[r²SCAN] Sn5SeTe4 (space group C2/m): density = 6.285 g/cm³, mean distance to the nearest neighbour = 3.108 Å, lattice constant a = 14.77 Å, lattice constant b = 4.458 Å, lattice constant c = 10.91 Å, β of the conventional cell = 119.5 °
[r²SCAN] Au2CdGeS2Se2 (space group C2): formation energy = -0.36 eV/atom
[r²SCAN] SnZr2N (space group R3m), in the Ti2SnN lattice: phonon-limited resistivity at 300 K = 9.7 μΩ cm
[PBEsol] Nb2Ca3O8 (space group R-3m): formation energy = -2.91 eV/atom
[PET-OMat-S (machine-learned potential)] Mn2Ti (space group I4/mmm) (remark: without LO-TO splitting): highest zone-center phonon frequency = 319 cm-1
[HSE06] Cs4AuHCl2 (space group P2/m), +1% uniaxial strain along [010]: calculated band gap = 3.27 eV
[r²SCAN] Al2Ga3AsSb4 (space group Imm2): hole mass (harmonic mean over directions) = 0.120 m_e
[PET-OMAD-S (machine-learned potential)] Lu2La4O9 (space group P3m1) (remark: doubtful: it relaxed to a cell whose proportions differ from the given one's by over 8%): volume = 14.9 Å³/atom